Simulation summary

Crystal & Space group & System & Functional & Remark & Lattice parameter a [Å] & Cell length b [Å] \\
\hline
HfTeS$_2$ & P2$_1$/m & 2D sheet, 1L & PBE+D3(BJ) & doubtful: differences from other cells or methods may come from unequal k-meshes, smearings or other settings & 3.668 & 5.102 \\